| compound | space group | system | theory | remark | result |
|---|---|---|---|---|---|
| tetragonal CrGeO$_4$ | I4$_1$md | point defect V$_{\mathrm{Ge}}$ (q = 0), periodic cell with 36 atoms | BLYP | - | electronic density of states near the Fermi level (within about 0.4 eV) 0.239 states/eV per atom; spin polarisation in the vicinity of the Fermi level 78.46 %; net spin magnetic moment per cell 7.999 μB; maximum spin magnetic moment on a single atom 2.060 μB |
| tetragonal iron trialuminide | P4$_2$/mnm | point defect Os$_{\mathrm{Fe}}$, 1 of 8 replaced | r²SCAN | - | ΔE$_{sub}$ -0.9 eV |
| Y5Rh2Au | Fmmm | Cd substituting for Au, 1 in 4 | r²SCAN | - | ΔE$_{sub}$ 1.2 eV |
| tetragonal rubidium | I4/mmm | (0 0 1) slab, 5.3 Å thick | MS1 | doubtful: it includes the strain energy of another functional's geometry | γ$_{surf}$ 0.1 J m⁻² |
| rhombohedral ScHf$_2$Fe$_9$ | R-3m | point defect V$_{\mathrm{Fe}}$ (q = 0) (site 1 of 3), supercell size: 36 atoms, reference: pure elements | r²SCAN | - | defect formation energy 2.8 eV |
| trigonal GaSiO$_3$ | P-31m | (10-11) slab, 10.1 Å thick | r²SCAN | - | γ$_{surf}$ 1.3 J m⁻² |
| orthorhombic silver dicyanamide | Pnma | point defect Te$_{\mathrm{Ag}}$, 1 of 8 replaced | HSE | doubtful | net spin magnetic moment per cell 1 μB |
| rhombohedral Na$_2$Li$_2$SrP$_2$ | R-3m | - | SevenNet-l3i5 (machine-learned potential) | - | arithmetic mean of the Voigt and Reuss shear moduli 25.43 GPa; Hill-averaged Young's modulus 60.92 GPa; C$_{11}$ 74.71 GPa; C$_{12}$ 15.39 GPa; C$_{13}$ 17.69 GPa; C$_{33}$ 53.91 GPa |